Ga3AgAs2Se2 [P-4m2, #115], Si(Ga), site 1d at 0 0 0.5 by DD-RSH-CAM -> transition level ε(1+/0) measured from the VBM 1.19 eV, donor ionization energy (1+/0) 0.00 eV
kesterite SnZnCuAgSe4, Cu(Zn) by r²SCAN+rVV10 with HSE06 band edges -> acceptor ionization energy (0/1-) 0.15 eV, transition level ε(0/1-) measured down from the CBM 0.64 eV